First-principles data

HSE06 gives an Al atom (bonded to 3 N at 1.89 to 1.95 Å; 1.8 Å from the defect's centre; 5.8 Å into the Al0.25Ga0.75N from the interface at the metal face (0001) of Al0.25Ga0.75N) at an N vacancy (charge 0; spin moment 1 μB; 5.8 Å into the Al0.25Ga0.75N from the interface at the N face (000-1) of Al0.25Ga0.75N) in a stack of Si$_3$N$_4$ on polar-face Al$_{0.25}$Ga$_{0.75}$N (remark: one small model of the interface) an intrinsic-atomic-orbital (IAO) charge of Al (ground state) of 0.83 e.
HSE06 gives an Al atom (bonded to 4 O at 1.86 to 2.08 Å; 1.6 Å from the defect's centre; 4.1 Å into the amorphous Al2O3 from the interface at the Ga face (0001) of Al0.25Ga0.75N) at an O vacancy (charge 0; 3.6 Å into the amorphous Al2O3 from the interface at the Ga face (0001) of Al0.25Ga0.75N) in a stack of Al$_2$O$_3$/Al$_{0.25}$Ga$_{0.75}$N(0001) (remark: one small model of the interface; the glass has partly ordered) an intrinsic-atomic-orbital (IAO) charge of Al (ground state) of 0.87 e.
HSE06 gives an Al atom (bonded to 3 O at 1.76 to 1.86 Å and 1 Al at 2.77 Å; 1.5 Å from the defect's centre; 2.0 Å into the amorphous Al2O3 from the interface) at an O vacancy (charge 0; 2.1 Å into the amorphous Al2O3 from the interface) in a stack of amorphous Al$_2$O$_3$ film on amorphous In$_3$GaZn$_2$O$_8$ (remark: one small model of the interface) an intrinsic-atomic-orbital (IAO) charge of Al (ground state) of 0.96 e.